Computed values

a Si vacancy near the interface of SiO2 on 4H-SiC(11-20), 5.3 Å into the 4H-SiC from interface 1, at a site bonded to 4 C by HSE (remark: one site in one model; the defect moves or rebonds away from this site; this method missed its lab check) -> E_opt(+2 → +1) above EV of 4H-SiC 1.64 eV, energy gained by relaxing the defect in charge state +1 from the geometry of charge state +2 0.36 eV, E_opt(+1 → +2) above EV of 4H-SiC 0.91 eV, energy gained by relaxing the defect in charge state +2 from the geometry of charge state +1 0.37 eV, configuration-coordinate difference ΔQ between the +2 and +1 charge states 0.8 amu^½ Å
C-for-Si substitution in the near-interface region of the Al2O3/4H-SiC(0001) stack, 0.6 Å from the Al2O3/4H-SiC(000-1) interface (C face, interface 2), on the SiC side, site bonded to 4 C by HSE (remark: one site in one model; a metastable level; includes a wider rearrangement of the stack; this method missed its lab check; includes rebonding) -> E_opt(+1 → 0) above EV of 4H-SiC 3.01 eV, energy gained by relaxing the defect in charge state 0 from the geometry of charge state +1 1.27 eV, E_opt(0 → +1) above EV of 4H-SiC 0.74 eV, energy gained by relaxing the defect in charge state +1 from the geometry of charge state 0 1.00 eV, configuration-coordinate difference ΔQ between the +1 and 0 charge states 4.1 amu^½ Å